First-principles data

Compound  Case  Method  Remark  Result
unsupported 8-cation-layer (110) slab cleaved from ferroelectric o-Hf0.5Zr0.5O2 (Pca21)  P ∥ c, alternating Hf/Zr planes, 3 H2O(ads)/37 Å² on each face  r2SCAN+rVV10  not checked against measurements  ⟨dM–O⟩ for surface μ_3-O 2.09 angstrom; average net atomic charge (Bader) of surface oxygen with 3 cation neighbors -1.31 e; avg. M–OH bond length (surface OH, bound to 1 cation) 2.10 angstrom; mean Bader charge qB of surface OH ligands bound to 1 metal centre -0.69 e; average M–OH bond length for surface OH coordinated to 2 cations 2.17 angstrom; mean Bader charge qB of surface OH species shared by 2 metal centres -0.69 e
unsupported 8-cation-layer (011) slab cleaved from ferroelectric o-ZrO2 (Pca21)  polar c axis, 3 O adsorbed as peroxide per 38 Å² cell on each surface  r2SCAN+rVV10  not checked against measurements  average bond length of 3-fold coordinated O at the positive polar surface 2.09 angstrom; average net atomic charge (Bader) of oxygen with 3 cation neighbors at the polarization's positive face -1.29 e; mean bond length of peroxide O bound to 1 cation (at the polarization's positive face) 2.02 Å; mean Bader charge of peroxide O bound to 1 cation (at the polarization's positive face) -0.54 e; mean bond length of peroxide O bound to 2 cations (at the polarization's positive face) 2.29 Å; mean Bader charge of peroxide O bound to 2 cations (at the polarization's positive face) -0.57 e
freestanding HfO2 membrane with (101) faces and 5 cation layers, derived from the tetragonal P42/nmc polymorph  indices referred to a 3.6 × 3.6 × 5.2 Å cell, 1 O adsorbed as peroxide per 45 Å² surface cell on each side  r2SCAN+rVV10  not checked against measurements  ⟨dM–O⟩ for surface μ_3-O 2.16 angstrom; average net atomic charge (Bader) of surface oxygen with 3 cation neighbors -1.33 e; ⟨dM–O⟩ for surface μ_4-O 2.19 angstrom; average net atomic charge (Bader) of surface oxygen with 4 cation neighbors -1.33 e; mean bond length of peroxide O bound to 1 cation (at the surface) 2.04 Å; mean Bader charge of peroxide O bound to 1 cation (at the surface) -0.62 e